Compound  Space group  Functional  Remark  Optical absorption edge taken at α = 1 μm⁻¹ [eV]
triclinic NbSe2Br2  P-1  an independent-particle absorption spectrum (r²SCAN, shifted to HSE06's gap)  by direct transitions alone, 0.14 eV above the indirect gap  1.84